Calculations on the C–N complex (C_O–N_O) in monoclinic HfO2 in P2_1/c (charge +2, spin 1/2, on the O site with 3 Hf at a mean 2.08 Å and the O site with 3 Hf at a mean 2.08 Å, about C1 symmetry, nucleus: Hf with 5 O at 2.05 to 2.15 Å, 1 N at 2.25 Å and 1 C at 2.27 Å, 2.27 Å from the atom with the most spin) with DD-PBE0 on HSE06 geometries (remark: hardly checked against measurements for such a metal; the orbital term is left out, and may be large; the isotropic part lacks core polarization) yield an isotropic ¹⁷⁷Hf hyperfine coupling a of -16.4 MHz and an axial ¹⁷⁷Hf hyperfine coupling b (A∥ = a + 2b) of 15.5 MHz.

With r2SCAN meta-GGA, we obtain for vacancy-trapped hydrogen in Ir in Fm-3m (hydrogen with 3 Ir in its first coordination shell) a Bader charge of H of -0.05 e and a Bader volume of H of 3.4 Å³.

Calculations on the surface reaction CH3OH_ads → CH3_ads + OH_ads on Al3Ti(110), Al termination with harmonic transition-state theory on rev-vdW-DF2 (remark: this method missed its lab check on barriers) yield a log10 of the forward rate constant in s⁻¹ (200 °C) of 2.5, a log10 of the forward rate constant in s⁻¹ (300 °C) of 4.4, a log10 of the forward rate constant in s⁻¹ (400 °C) of 5.8, a log10 of the backward rate constant in s⁻¹ (300 °C, per site at unit coverages) of -7.7 and a log10 of the reaction probability per collision from the gas (300 °C) of -5.9.

With DFT (PBEsol), we obtain for a rutile cell of 8 TiO2 formula units with 1 Ti replaced with Al and 1 H inserted interstitially (pseudomorphic (110) film on SnO2, lowest-energy arrangement identified, space group P1, parent rutile axes, a ≤ b) (remark: not checked against measurements; the cell is polar, so this may be a frozen ferroelectric's response; undoped rutile TiO2 comes out much too soft; includes local shifts around the defects) an ionic polarization from formal charges of 19.5 μC/cm².

With ωB97M-V//ωB97X-D3(BJ), we obtain for gaseous TeHF (name: fluorohydridotellurium) a Te 5p share of the extra electron's orbital in the relaxed anion of 75 %, a F 2p share of the extra electron's orbital in the relaxed anion of 17 %, a share of the extra electron's orbital in the relaxed anion that lies outside the free atoms' occupied shells of 5 % and a root-mean-square radius of the extra electron's orbital in the relaxed anion of 1.9 Å.

Calculations on a free pair of neutral strontium and platinum atoms (lowest-energy electronic solution found, vs. two non-interacting atoms) with scalar-relativistic r2SCAN (remark: not checked against measurements; lacks spin-orbit coupling, which matters here) yield an interaction energy (1.1 Å apart) of 146.6 eV, an interaction energy (1.2 Å apart) of 91.11 eV, an interaction energy (1.3 Å apart) of 56.37 eV, an interaction energy (1.4 Å apart) of 34.25 eV, an interaction energy (1.5 Å apart) of 20.06 eV and an interaction energy (1.6 Å apart) of 10.96 eV.

Calculations on the initial uptake of bis(ethylcyclopentadienyl)ruthenium with no inhibitor on amorphous WO3 with 4.1 OH per nm² (a model of tungsten's native oxide) versus methylated amorphous SiO2 (a model of SiOCH), with 2.8 Si-CH3 and 1.4 OH per nm² (precursor at 10 Pa) with transition-state theory on r2SCAN+rVV10 (no better than guessing on published processes) (remark: this method missed its lab check on sticking probabilities; first steps on ideal surfaces, not a film's selectivity; one patch of a glass that a learned potential made; the slab may have a lower form; this approach missed its lab check on selectivity; uptake on SiOCH may be too high; uptake on oxidised W may be too low) yield a log10 of the uptake rate on oxidised W over that on SiOCH (250 °C) of 10.7 and a log10 of the uptake rate on oxidised W over that on SiOCH (350 °C) of 9.1.

With PBEsol (partly with r2SCAN force constants) + T-matrix and Boltzmann transport, we obtain for Co incorporated on the C sublattice (Co_C) in 4H-SiC (4H, C(k) site, q = -1, off-center Co (vacancy-interstitial-like), no phonon-carrier scattering, n_def = 1×10²⁰ cm⁻³, orientational average) (remark: the same calculation in r2SCAN missed its lab check on dopants that give free carriers; the defect's scattering is probably a little low; from a small supercell, whose images affect the defect strongly) a lattice thermal conductivity at 200 K of 208 W/(m K), a lattice thermal conductivity at 400 K of 99.5 W/(m K) and a lattice thermal conductivity at 600 K of 70.9 W/(m K).

With HSE06 on r2SCAN geometries, we obtain for ZnO (P63mc) with F on 2.08% of the O sites (8.8×10²⁰ cm⁻³) (periodic array of neutral dopants, at the undoped r2SCAN lattice, no spin-orbit coupling) (remark: not checked against measurements) a Fermi level above the conduction band edge (undoped host with as many electrons in jellium) of 1.038 eV.

With B2GP-PLYP-D3(BJ)//ωB97X-D3(BJ), we obtain for the gas-phase dissociative ionization e⁻ + SiH2(py) → SiH2 + pyridine⁺ + 2 e⁻ (py: pyridine) (remark: not checked against measurements) a thermochemical threshold energy at 0 K of 10.45 eV.

With PBE0-D3(BJ)/SMD//B3LYP-D4, we obtain for cleavage of the Si–C bond in Si(OH)2F-CH3, a molecular model of low-k organosilicate glass, by the OH⁻ ion in water (3 additional explicit H₂O, etchant at 1 mol L⁻¹, associative reaction path) (remark: this method missed its lab check) a Gibbs energy barrier at 25 °C (largest rise from the reactants or any minimum reached first) of 138.6 kJ/mol and a log10 of the Eyring rate per bond in s⁻¹ (25 °C, 1 mol/L of etchant) of -11.5.

Calculations on an O atom (bonded to 3 In; 3.91 Å from the defect) at interstitial H (charge -1; as a hydroxyl; nearest metals Zn at 2.4 Å, Zn at 2.5 Å, In at 2.7 Å, In at 2.7 Å and In at 3.5 Å) in amorphous In-Zn oxide (In:Zn = 5:1) with LAK on r2SCAN geometries (remark: such values missed their lab check; a learned potential made the glass; it may ionize in a larger cell; metals trap two of the electrons, and in HSE06 such forms are almost never as stable as charge +1; includes a lasting rearrangement of the glass) yield a quadrupole coupling C_Q of ¹⁷O of 5.37 MHz.

With HSE06 ΔSCF on r2SCAN+rVV10 geometries, we obtain for a Hf atom (in C10H26HfN3; bonded to 3 N, and to 2 O of the surface) of the adsorbed product of the step O-Hf(NEt2)3* → O-Hf(NHEt)(NEt2)2* + CH2=CH2 (earlier: Hf(NEt2)4 binds at O-H and loses NEt2 as HNEt2) on α-cristobalite SiO2 (101) with silanol number αOH = 4.9 nm⁻² (single silanols) (adsorbed at an areal density of 0.61/nm²) (remark: not checked against measurements; the product may have lower forms; less sure for a transition metal in a compound) a core-level Hf 4f7/2 binding-energy shift (relative to Hf bonded to 4 N in gaseous Hf(NEt2)4) of 0.88 eV.

With r2SCAN meta-GGA, we obtain for Cu interstitial in a-La2Si2O7 (+2 charge state, Fermi level at the middle of the gap, averaged over supercells using the most stable site in each) (remark: not checked against measurements; a learned potential made the glass) a solution energy (against bulk Cu) of 1.42 eV and a solution energy (against a free Cu atom) of -2.48 eV.

Calculations on interstitial O in amorphous In-Ga-Zn oxide (In:Ga:Zn = 2:3:1) (at a site where it rests at charge 0 as a peroxide ion, with O bonded to Ga at 1.89 Å, In at 2.37 Å, and O bonded to Ga at 1.94 Å, In at 2.20 Å) with HISS (remark: a learned potential made the glass; not checked against measurements, and a related check on crystals missed; a single hole may be bound too weakly; one site in one model) yield a transition level below conduction band (0/-1) of 0.75 eV, a transition level below conduction band (-1/-2) of 1.64 eV, a transition level above valence band (0/-1) of 2.70 eV and a transition level above valence band (-1/-2) of 1.80 eV.

With ωB97M-V//ωB97X-D3(BJ), we obtain for the gas-phase oxidative addition Rh(Me-amd)(CO)2 + HCl → RhH(Me-amd)Cl(CO)2 (Me-amd: N,N'-dimethylacetamidinate) (remark: this method missed its lab check on transition metals' reaction enthalpies; a species has a lower, rearranged form; the path may end in a higher isomer of the product) a reaction enthalpy at 298 K of -23.9 kJ/mol, a Gibbs energy of reaction at 100 °C and 1 bar of 36.8 kJ/mol, a Gibbs energy of reaction at 200 °C and 1 bar of 53.0 kJ/mol, a Gibbs energy of reaction at 300 °C and 1 bar of 69.2 kJ/mol and a Gibbs energy of reaction at 400 °C and 1 bar of 85.2 kJ/mol.